1. ferroelectric Pca2_1 ZrO2(001) film sandwiched between Ti-terminated TiN(111) electrodes under short-circuit conditions, 8 cation planes thick, rock-salt TiN strained to fit the film, abrupt single-domain model, polarization counted from cubic fluorite, with 1/2 H added for each outermost cation at its top interface, polarized away from the top interface: PBEsol with a finer k-mesh on r2SCAN+rVV10 geometries (remark: not checked against measurements; includes any change in the interface's reconstruction) interface hydrogenation energy with respect to the stoichiometric interface and H2 at 0 K, with no corrections applied -0.75 eV per H added